Within PBEsol, Ga3VO7 (space group No. 160) (-1% isotropic strain within the (11-20) plane) (remark: without LO-TO splitting) is found to have a maximum zone-center phonon frequency (no LO-TO splitting) of 1000 cm-1.
CaGe2O5 (space group P-1) (+1% biaxial strain in the (100) plane) was studied in PBEsol (remark: without LO-TO splitting), where its maximum zone-center phonon frequency (no LO-TO splitting) equals 823 cm-1.
Within MACE-MPA-0 (machine-learned potential), W2Mo (space group No. 63) (remark: without LO-TO splitting) is found to have a maximum zone-center phonon frequency (no LO-TO splitting) of 237 cm-1.
Within r²SCAN, KSrBiI6 (space group No. 149) (remark: without LO-TO splitting) is found to have a maximum zone-center phonon frequency (no LO-TO splitting) of 133 cm-1.
Within PBEsol+D3(BJ), chalcopyrite magnesium germanium diarsenide (at p = 1.5 GPa) (remark: without LO-TO splitting) is found to have a maximum zone-center phonon frequency (no LO-TO splitting) of 323 cm-1.
Within PBEsol, ScCu4In (space group No. 216) (uniaxial strain ε = +1.6% along [001]) (remark: without LO-TO splitting) is found to have a maximum zone-center phonon frequency (no LO-TO splitting) of 311 cm-1.
Within r²SCAN, MgCd5S6 (space group No. 8) (-3.6% isotropic strain within the (010) plane) (remark: without LO-TO splitting) is found to have a maximum zone-center phonon frequency (no LO-TO splitting) of 357 cm-1.
Au2PtIn (space group No. 139) was studied in PBEsol (remark: without LO-TO splitting), where its maximum zone-center phonon frequency (no LO-TO splitting) equals 147 cm-1.
Within PET-MAD-S 1.6 (machine-learned potential), MgYAu2Cd2 (space group P-3m1) (remark: without LO-TO splitting) is found to have a maximum zone-center phonon frequency (no LO-TO splitting) of 227 cm-1.
Within PBEsol, CaO2 (calcium dioxide) (space group No. 63) (remark: without LO-TO splitting) is found to have a maximum zone-center phonon frequency (no LO-TO splitting) of 897 cm-1.
Within HSE06, BaSe2S (space group No. 113) (uniaxial strain ε = -3% along [100]) (remark: without LO-TO splitting) is found to have a maximum zone-center phonon frequency (no LO-TO splitting) of 395 cm-1.
Within PBEsol, Mg2Cd2SeTe3 (space group No. 38) (remark: without LO-TO splitting) is found to have a maximum zone-center phonon frequency (no LO-TO splitting) of 273 cm-1.
Within r²SCAN, MoAs2 (molybdenum diarsenide) (space group No. 12) (uniaxial strain ε = +1.5% along [001]) (remark: without LO-TO splitting) is found to have a maximum zone-center phonon frequency (no LO-TO splitting) of 303 cm-1.
Within HSE06, Ag3TiAl4 (space group No. 123) (remark: without LO-TO splitting) is found to have a maximum zone-center phonon frequency (no LO-TO splitting) of 300 cm-1.
Within PBEsol, K3TaS2Se2 (space group No. 42) (remark: without LO-TO splitting) is found to have a maximum zone-center phonon frequency (no LO-TO splitting) of 425 cm-1.
alpha-GeTe (space group R3m) was studied in PET-OMAD-S (machine-learned potential) (remark: without LO-TO splitting), where its maximum zone-center phonon frequency (no LO-TO splitting) equals 107 cm-1. Experimentally, it has a highest zone-centre phonon of 123 cm⁻¹ (rhombohedral, A1 mode, Raman).